Calculated properties

| Formula | Case | Functional | sum of C atomic spin populations [electrons] | sum of O atomic spin populations [electrons] | sum of Si atomic spin populations [electrons] |
|---|---|---|---|---|---|
| 4H-carborundum | V_{Si}–O_{C} complex, 4H polytype, C(h) and Si(k) sites, q = -1, S = 1/2, ~C1 | DFT-HSE06 | 0.94 | 0.00 | 0.05 |